NiFe, (001) film, about 9 Å thick ({110} on the underlying cubic axes), with Ru for the outermost Fe by r²SCAN -> calculated E_gap 0.00 eV
antimony(III) iodide (SbI₃) (P-31m), neutral interstitial Li (Liᵢ), 24-site supercell, μ_I at the I-rich limit by revPBE+D3(BJ) -> E_f -1.22 eV
ordered Sn₀.₅Si₀.₅O₂ (Cmmm), (010)-oriented surface, 9.8 Å thin film by HSE06@PBE -> CBM depth below vacuum 5.45 eV
ZrMoN₂ (P-6), Pb-on-Zr substitution (Pb_Zr) (3-fold site), dopant: Pb, 11.1% by PBEsol -> density of states within about 0.4 eV of the Fermi energy 0.282 states/eV per atom
ZnWO4 (C2/c) by PBE+D3(BJ) -> lattice parameter a 6.463 Å, cell length b 12.86 Å, c 4.793 Å, crystallographic density Dx 6.989 g/cc, average nearest-neighbor distance ⟨dNN⟩ 1.854 Å, cell angle beta (conventional cell) 131.7 °; vs measured: ZnWO4 (sanmartinite (wolframite type), P2/c): density = 7.872 g/cm³ (298 K, X-ray density, X-ray diffraction)
Ta₃WMo₂ (Amm2), neutral missing Ta atom (V_Ta) (next to 2 Mo, 4 Ta and 2 W), 36 atoms/cell by r²SCAN -> average outward relaxation of the first-neighbor shell around the defect -0.074 Å, displacement d_max of the most displaced host atom 0.107 Å
PbAs₂O₆ (P-31m), Ge-on-As substitution (Ge_As), 1 in every 6 substituted by PBE -> calculated largest spacing between adjacent energy levels near the Fermi level 2.287 eV, calculated E_LUMO − E_HOMO 0.000 eV
TiMo (Cmmm) by LDA -> volume 15.0 Å^3/atom